DFT results

r²SCAN predicts that Mg3AuGa5 (space group #189) has a ΔE vs. competing phases of 7 meV atom⁻¹ and a DOS at E_F of 0.28 per eV per atom.
rev-vdW-DF2 gives Bi2InPSe3 (space group #156) a ΔE vs. competing phases of 72 meV atom⁻¹.
r2SCAN+D4 predicts that Nb2O4(TeO3) (space group #5) has a ΔE vs. competing phases of 48 meV atom⁻¹.
r2SCAN+rVV10 gives Th2NiAs2Po4 (space group Amm2) a ΔE vs. competing phases of 51 meV atom⁻¹ and a DOS at E_F of 0.27 per eV per atom.
r2SCAN+rVV10 predicts that ZnSe6 (space group #5) has a ΔE vs. competing phases of 81 meV atom⁻¹.
r2SCAN+rVV10 gives RbB2F7 (space group #5) a ΔE vs. competing phases of 19 meV atom⁻¹.
r²SCAN gives Li2MgSiS4 (space group #62) a ΔE vs. competing phases of 26 meV atom⁻¹.
r2SCAN+rVV10 gives Cd(NO3)Br (space group Pna21) a ΔE vs. competing phases of 34 meV atom⁻¹.
HSE predicts that AuSiP (space group #160) has a ΔE vs. competing phases of -105 meV atom⁻¹.
r2SCAN+rVV10 gives Li3Cu4Se4 (space group #12) a ΔE vs. competing phases of 20 meV atom⁻¹ and a DOS at E_F of 0.32 per eV per atom.
r2SCAN+rVV10 predicts that Ca3BiF4 (space group P4/mmm) has a ΔE vs. competing phases of 1 meV atom⁻¹ and a DOS at E_F of 0.07 per eV per atom.
r²SCAN predicts that HoThSbO2 (space group #123) has a ΔE vs. competing phases of 25 meV atom⁻¹.
r²SCAN predicts that ReAlGe (space group #107) has a ΔE vs. competing phases of -21 meV atom⁻¹.
r²SCAN predicts that ScTaTcIr (space group #216) has a ΔE vs. competing phases of 93 meV atom⁻¹ and a DOS at E_F of 0.13 per eV per atom.
r2SCAN+rVV10 predicts that LiSbSi2O6 (space group #15) has a ΔE vs. competing phases of 21 meV atom⁻¹.
r²SCAN gives C54 RuAl2 a ΔE vs. competing phases of -82 meV atom⁻¹.